Computed values

- PbMg2O4 in Imma: DFT (r2SCAN) V/N 12.3 Å³ per atom
- CrInZn₂S₅ in Pm: r²SCAN+rVV10 theoretical density 4.08 g/cm3, energy relative to competing phases 51 meV/atom, crystal binding energy relative to isolated atoms 3.70 eV per atom